Simulation summary

[HSE06+D3] C14H12O8S4 (P-1), under biaxial strain of +1% in the (001) plane: calculated band gap Eg = 1.78 eV